| Formula | Symmetry | Case | Functional | Remark | Result |
|---|---|---|---|---|---|
| Ti-site-substituted SrTiO3 in the perovskite structure (4 Zr per 8 f.u.) | - | one SQS supercell, zero stress, Cc symmetry, apc ≤ bpc ≤ cpc | DFT-LDA | the same calculation in PBEsol on the r2SCAN+rVV10 structure missed its lab check | ε∞ along a 5.27; bb component of the electronic dielectric tensor 5.22; high-frequency dielectric constant along c 5.22 |
| gas-phase dissociation hmds → (CH3)2SiNSi(CH3)3 + CH3 | - | parent molecule: bis(trimethylsilyl)aminyl radical | r2SCAN-D4//ωB97X-D3(BJ) | not checked against measurements | 0 K bond dissociation energy 1.58 eV |
| the reaction Ru(CH3CH(CH2)CH3)Cl3* + H* → RuCl3* + CH3CH(CH3)CH3* on Al-terminated RuAl(100) | - | - | harmonic transition-state theory on rev-vdW-DF2 | this method missed its lab check on barriers; a lower minimum lies just before the saddle | lg(kf/s⁻¹) at 200 °C, site-normalised, unit coverages 9.2; lg(kf/s⁻¹) at 300 °C, site-normalised, unit coverages 9.9; lg(kf/s⁻¹) at 400 °C, site-normalised, unit coverages 10.5 |
| freestanding anatase-phase (I41/amd) TiO2 nanosheet with (100) faces and 8 cation layers | - | 2 by 1 cell, each surface having taken up 4 HCl for every 72 Å² | r2SCAN+rVV10 | not checked against measurements | average bond length of 3-fold coordinated surface O 1.96 Å; mean Bader charge of 3-coordinate oxygen at the surface -1.17 e; mean d(M–OH) for surface OH bonded to 2 cations 1.99 Å; average q_Bader of surface OH bound to 2 cations -0.60 e; ⟨M–H2O⟩ bond length for surface H2O on 1 metal center 2.14 Å; mean QTAIM charge of surface H2O with 1 nearest-neighbour cation 0.05 e |
| gaseous MoClBr4⁻ | - | anion of: tetrabromochloromolybdenum | ωB97M-V//ωB97X-D3(BJ) | - | spin degeneracy of the electronic ground state 3 |
| gaseous Mg(NEt2)(OH)⁻ | - | doublet, anion of: (diethylamido)(hydroxo)magnesium | ωB97X-D3(BJ) | - | Mg–N distance 1.978 Å; Mg–O distance 1.884 Å; θ_N-Mg-O 125 ° |
| β-Si3N4(0001) with 6.0 NH2 and 6.0 NH per nm² | - | F atom (in F4H3MoN2; bonded to Mo; accepting an H bond from N) of the adsorbed product of the step N-MoF5* + N2H4 → N-MoF4(NHNH2)* + HF (earlier: MoF6 binds at N-H and loses F as HF), coverage 0.67 per nm² | PBEsol ΔSCF on r2SCAN+rVV10 geometries | not checked against measurements; the product may have lower forms | F 1s binding energy minus that of F bonded to Mo in gaseous MoF6 -5.91 eV |
| GeH2⁻ + CO channel of dissociative attachment to GeH2(CO) in the gas phase | - | - | B2GP-PLYP-D3(BJ)//ωB97X-D3(BJ) | not checked against measurements | reaction threshold energy from thermochemistry at 0 K -0.29 eV |
| hydroxylated wurtzite ZnO(0001), with 5.6 bridging OH per nm² | - | reaction O-H* + RuO4 → O-RuO3(OH)*, 1.08 nm² cell, gas at 10 Pa | transition-state theory on r2SCAN+rVV10 | this method missed its lab check on sticking probabilities; a higher saddle may lie on the way; includes a rearrangement of the surface; other bonds change too; the path was followed in a higher electronic state; the polar slab has an unscreened field; the product can fall back, so it assumes a further step that takes 1 s | base-10 logarithm of the per-site net rate in s⁻¹ at 150 °C, assuming no competing reactions 0.0; base-10 logarithm of the per-site net rate in s⁻¹ at 250 °C, assuming no competing reactions -2.3; base-10 logarithm of the per-site net rate in s⁻¹ at 350 °C, assuming no competing reactions -3.9; base-10 logarithm of the per-site net rate in s⁻¹ at 450 °C, assuming no competing reactions -5.1 |
| reaction Ru(tmm)(CO)3* → Ru(CO)3* + tmm* on Ru(0001) precovered with 10.1 H per nm² | - | 1.59 nm² cell, tmm: trimethylenemethane | rev-vdW-DF2 | this method missed its lab check on clean surfaces' barriers; the search may have missed a lower arrangement of the layer; DFT didn't follow the whole path; the clean surface's value is doubtful | transition-state destabilisation relative to the clean surface, both energies referenced to the gas (positive = less stable) 0.71 eV |
| gas-phase dissociation GeMe3(SMe)⁺ → GeMe2(SMe) + CH3⁺ | - | - | ωB97M-V//ωB97X-D3(BJ) | not checked against measurements | dissociation energy (T = 0 K) 4.89 eV |
| hydroxylated (101) surface of α-cristobalite SiO2 with 4.9 single silanol groups nm⁻² | - | etch step (*CH2)2(*O)SiF + HF(g) + H2O(g) → (*CH2)(*O)SiF2 + *CH3 + H2O(g) (HF breaking the Si-C back bond, with H2O as the proton's relay; CH2 in place of two of the site's O neighbours), in-plane supercell area: 1.63 nm2 | rev-vdW-DF2//r2SCAN+rVV10 | not checked against measurements | combined adsorption energy of the two reactant molecules before reaction (negative = exothermic) -1.28 eV; E_rxn, isolated reactants to isolated products -0.81 eV; reaction energy to the adsorbed products, referenced to the separated reactants, excluding desorption -1.32 eV; energy of the desorbed gaseous product relative to its adsorbed state 0.51 eV |
| elementary step CH3CC* + * → CH2CC* + H* on Cu(111) | - | - | r2SCAN+rVV10//rev-vdW-DF2 | not checked against measurements | ΔEr (each adsorbed species calculated separately) 0.45 eV |
| bare C54-TiSi2(001) | - | tetrakis(dimethylamido)hafnium adsorbed on a full inhibitor layer of butanethiol (bound by BuSH → C4H9S* + H*; 5.1 per nm²), 1.57 nm² cell, gas at 10 Pa | transition-state theory on r2SCAN+rVV10 | not checked against measurements; the slab has a lower form; with estimated vibrations | base-10 logarithm of the equilibrium fractional coverage of the intact adsorbate at 250 °C, without reactions -10.5 |
| amorphous In-Ga-Zn-O (In:Ga:Zn = 3:1:1) | - | hydroxyl's H at an O vacancy holding two H (charge +2) | HSE06 on r2SCAN geometries | such values missed their lab check, which had only other elements; a learned potential made the glass | mean abs(C_Q) for ²H over 4 sites 0.239 MHz; min abs(C_Q) for ²H over 4 sites 0.205 MHz; largest absolute ²H quadrupole coupling constant C_Q among 4 sites 0.278 MHz; site-to-site variation in the absolute ²H quadrupole coupling constant C_Q (1σ, 4 sites) 0.036 MHz |
| product complex of the gas-phase silylation Ru(EtCp)(dmpd) + SiH4 → Ru(EtCp)(SiH3) + Hdmpd | - | singlet; Hdmpd: 2,4-dimethyl-1,3-pentadiene, dmpd: 2,4-dimethylpentadienyl | ωB97X-D3(BJ) | - | entropy change from the isolated reactants at 298 K and 1 bar -163.3 J/(mol K); C-Si distance (shortest additional bond between the two reactants) 2.83 Å; C-Si Mayer bond order (shortest additional bond between the two reactants) 0.14; C-Si distance (longest additional bond between the two reactants) 2.92 Å; C-Si Mayer bond order (longest additional bond between the two reactants) 0.13; Σq_Hirshfeld (atoms of reactant 1) 0.14 e |
| pair of neutral Br and Xe atoms in vacuum | - | most stable electronic state found, plus sign indicates excess positive charge on the Xe side | scalar-relativistic r2SCAN | - | permanent dipole moment (PDM) at R = 2.2 Å 1.63 D; permanent dipole moment (PDM) at R = 2.4 Å 2.12 D; permanent dipole moment (PDM) at R = 2.6 Å 2.29 D; permanent dipole moment (PDM) at R = 2.8 Å 2.21 D; permanent dipole moment (PDM) at R = 3 Å 1.97 D |
| amorphous In-Ga-Zn-O (In:Ga:Zn = 1:3:6) | - | O atom (neighbours Zn at 1.93 Å (which has 4 O), Zn at 2.02 Å (5 O), Zn at 2.05 Å (4 O), In at 2.12 Å (5 O)), melt-quench model no. 3, without defects, 1 eV smearing, energy calibration from the experimental ZnO peak position | r2SCAN with a full core hole | such values missed their lab check; a learned potential made the glass | O K-edge absorption threshold (taken at a cross-section of 0.25 Mb) 531.86 eV; O K-edge XAS centroid (528–548 eV) 538.76 eV; oxygen K-edge absorption peak energy (1st of 3 peaks) 534.5 eV; energy position of oxygen K-edge XANES peak 2 of 3 538.2 eV; O K-edge absorption peak energy (3rd of 3 peaks) 541.5 eV |
| wurtzite AlN (0001) slab model (space group P63mc, 6 cation layers, no substrate) | - | 2×2 slab, F⁻ on the positive side and H⁺ on the negative side, each at a coverage of 4 per 33 Å² | r2SCAN+rVV10 | not checked against measurements | avg. F bond length (F CN = 2, positive polar face) 1.95 Å; average Bader charge on F atoms bonded to 2 cations at the positively polarized surface -0.90 e; avg. F bond length (F CN = 3, positive polar face) 2.08 Å; average Bader charge on F atoms bonded to 3 cations at the positively polarized surface -0.91 e; avg. N bond length (N CN = 4, positive polar face) 1.93 Å; average Bader charge on N atoms bonded to 4 cations at the positively polarized surface -2.26 e |
| perovskite SrTiO3 with 4 Ca for Sr in 8 formula units | - | one quasi-random cell, (110) film at +2% biaxial strain, space group P1, pseudocubic axes a ≤ b | r2SCAN+rVV10 | not checked against measurements; for one orientation of the dopants | lattice parameter along the a axis 3.848 Å; b-axis length 3.923 Å; c-axis lattice constant 3.945 Å; volume per formula unit 59.53 Å3 |
| a-InGaZnO4 model prepared by cooling at 270 K/ps | - | In atom (with a share of the trapped electrons; neighbours O at 2.14, 2.23, 2.24, 2.38 and 2.63 Å; nearest metal In at 2.80 Å; 5.23 Å from the defect) at an O vacancy holding one H (charge -1; as H on metal; the missing O was bonded to 2 In and 2 Ga; nearest metals Ga at 1.8 Å, Ga at 2.3 Å, In at 2.5 Å, Zn at 3.4 Å and In at 3.5 Å) | LAK ΔSCF on r2SCAN geometries | not checked against measurements; a learned potential made the glass; the structure isn't a minimum in HSE06; it may ionize in a larger cell; metals trap two of the electrons, and in HSE06 such forms are almost never as stable as charge +1; includes a lasting rearrangement of the glass; without the cell's charged background, about 0.2 eV higher per unit of positive charge | In 3d BE shift vs. mean In BE of the defect-free film -0.14 eV |
| Al3Y | P63/mmc | jump of one host Al atom into a neighboring Al vacancy, 2.78 Å jump with fractional vector 0.14, -0.14, 0.5 | RPBE + a wind-force scattering model | the same calculation in r2SCAN missed its lab check; its sign is often wrong in transition metals | electron-wind coefficient K = Z*_wind ρ for current along the jump (negative for a push along the electron flow) -199 uOhm cm |
| gaseous AlHEt2 | - | name: diethylhydridoaluminium | binary-encounter-Bethe (BEB) theory on Hartree-Fock orbitals with an ωB97M-V threshold | not checked against measurements | k_ion (Maxwellian electrons, kBT = 2 eV) 3.7e-16 m³/s; k_ion (Maxwellian electrons, kBT = 3 eV) 3e-15 m³/s; k_ion (Maxwellian electrons, kBT = 5 eV) 2e-14 m³/s; k_ion (Maxwellian electrons, kBT = 10 eV) 1.1e-13 m³/s |
| NP-LaPdSn | - | at the r2SCAN equilibrium geometry, lattice constants ordered b < a < c | LAK + Boltzmann transport with a constant mean free path | the same calculation in r2SCAN missed its lab check | low-field ordinary Hall constant at 295 K for a field applied along the a direction (positive if hole-like) 5.47 ×10⁻¹⁰ m³/C; ordinary Hall coefficient R0 at 295 K in a weak field parallel to b (negative for electron-like carriers) -4.27 ×10⁻¹⁰ m³/C; low-field ordinary Hall coefficient RH at 295 K for B ∥ c 4.38 ×10⁻¹⁰ m³/C; direction-averaged ordinary low-field Hall coefficient RH at 295 K (negative for electrons) 1.86 ×10⁻¹⁰ m³/C |
| amorphous In-Zn oxide (In:Zn = 1:3) | - | O atom (bonded to 1 In and 3 Zn; 3.69 Å from the defect) at interstitial H (charge +1; as a hydroxyl; nearest metals Zn at 2.4 Å, Zn at 2.4 Å, Zn at 2.4 Å, In at 2.5 Å and In at 2.7 Å) | HSE06 on r2SCAN geometries | such values missed their lab check; a learned potential made the glass | C_Q(¹⁷O) 3.63 MHz |
| Si adatom on Ta2Si(211) (CuAl2 prototype, Si-terminated) | - | outermost atoms shifted to the lowest-energy configuration found without enlarging the as-cut cell | RPBE + transition-state theory with r2SCAN vibrations | the same calculation in r2SCAN missed its lab check on pure metals' adatoms; this form of the face wouldn't be stable in equilibrium | log10 D of the defect itself, not weighted by its concentration, in cm²/s at 300 °C along [-111] -10.4 |
| amorphous In-Ga-Zn-O (In:Ga:Zn = 4:2:3) | - | Zn atom (bonded to 4 O at 1.89 to 2.19 Å), pristine, quenched model 1 | r2SCAN with semicore states | such values missed their lab check; a learned potential made the glass | C_Q (e²qQ/h) of ⁶⁷Zn -25.9 MHz |
| Ni3Sn | #59 | in the setting with a < b | LAK | not checked against measurements | specific Sharvin conductance, (111) plane 0.743 ×10¹⁵ S/m²; direction-averaged specific Sharvin conductance 0.732 ×10¹⁵ S/m² |
| amorphous Al2O3 with 7.2 OH/nm² | - | dicarbonyl(methylcyclopentadienyl)(nitrosyl)molybdenum adsorbed on a full inhibitor layer of aniline (bound by aniline + OH* → C6H6N* + H2O; 4.5 per nm²), less one molecule per cell,, 1.11 nm² periodic slab model | transition-state theory on HSE06-D3(BJ)//r2SCAN+rVV10 | not checked against measurements; one patch of a glass that a learned potential made; the slab has a lower form; with estimated vibrations | activation energy of non-dissociative desorption at 250 °C (Arrhenius) 0.56 eV; lg(k_des/s⁻¹), molecular desorption, T = 150 °C 11.2; lg(k_des/s⁻¹), molecular desorption, T = 250 °C 12.5 |
| NiSi2 | Fm-3m | Co on Si's site | DFT (PBEsol) | not checked against measurements; the real crystal may never be dilute in its defects | defect formation energy relative to the lowest-energy Co site at the Ni-rich limit where a native defect becomes spontaneous 1.19 eV; defect formation energy relative to the lowest-energy Co site at the Si-rich limit where a native defect becomes spontaneous 3.32 eV; E_f − E_f,min for Co sites at mid-range chemical potentials 2.25 eV |
| rutile tin dioxide | - | Ni atom occupying a Sn lattice site, charge q = 0, n_def = 1×10²⁰ cm⁻³ | HSE06 (partly with r2SCAN force constants) + T-matrix and Boltzmann transport | the same calculation in r2SCAN missed its lab check | mean inverse phonon lifetime at 1.5 THz from defect-induced force-constant changes alone 0.32 ns⁻¹; mean inverse phonon lifetime at 2 THz from defect-induced force-constant changes alone 1.1 ns⁻¹; mean inverse phonon lifetime at 3 THz from defect-induced force-constant changes alone 14 ns⁻¹; mean inverse phonon lifetime at 4 THz from defect-induced force-constant changes alone 50 ns⁻¹; mean inverse phonon lifetime at 6 THz from defect-induced force-constant changes alone 57 ns⁻¹; mean inverse phonon lifetime at 8 THz from defect-induced force-constant changes alone 80 ns⁻¹ |
| reaction Rh(acac)(CO)2(g) + 1/2 H2(g) → Rh(s) + CH3CCH(g) + CH2CO(g) + 2 CO(g) + H2O(g) | - | acac: acetylacetonate | optB88-vdW//rev-vdW-DF2 | this method missed its lab check, putting depositions too far uphill | reaction energy without zero-point or thermal corrections 4.46 eV; Gibbs free energy change at 200 °C for gaseous reactants and products each at 1 bar 1.53 eV; Gibbs free energy change at 300 °C for gaseous reactants and products each at 1 bar 0.97 eV; Gibbs free energy change at 400 °C for gaseous reactants and products each at 1 bar 0.41 eV |